Bi<sub>5</sub>As<sub>4</sub>Se (Immm)
functional: r2SCAN meta-GGA
V/N: 27.3 A^3/atom

AgAuSiSSe<sub>2</sub> (P2<sub>1</sub>)
functional: r2SCAN meta-GGA
remark: doubtful: the cells may differ in a second way, such as a distortion that only some of them made, so their differences needn't come from the stated change
V/N: 26.0 A^3/atom

Y<sub>2</sub>AgCd (P4/mmm), +3.6% (001) biaxial strain
functional: MACE-MPA-0 (machine-learned potential)
V/N: 26.1 A^3/atom

SnGeSe4 (P-42c)
functional: MACE-MPA-0 (machine-learned potential)
V/N: 30.6 A^3/atom

Sr8TiRuO12 (R-3)
functional: r2SCAN meta-GGA
V/N: 14.9 A^3/atom

SrCdCu2As2 (P-3m1)
functional: GGA-PBEsol
V/N: 19.1 A^3/atom

SrAu2Ga2 (Fddd)
functional: r2SCAN meta-GGA
V/N: 22.8 A^3/atom

In4C3 (R-3m), +4.5% uniaxial strain along [11-20]
functional: r2SCAN meta-GGA
V/N: 17.3 A^3/atom